DFT results

Calculations on Ge3SiO8 [C2/m, #12] (-2.4% uniaxial strain along [100]) with DFT (PBE) yield a calculated electronic band gap of 2.50 eV.